formula  symmetry  functional  remark  energy of mixing from KNbO3 and NaNbO3 in the R3m structure [meV/atom]
ordered K0.5Na0.5NbO3  R3m, #160  mBEEF  doubtful: the cell and its end members may not have kept one structure  5.736